CsKS (R-3m)
functional: r²SCAN
remark: without LO-TO splitting
highest phonon wavenumber at q = 0 (without LO–TO splitting): 183 cm^-1

CaCo2Ge2 (I4/mmm)
functional: MACE-MPA-0 (machine-learned potential)
lowest zone-center optical phonon frequency (negative if imaginary): 119.9 cm^-1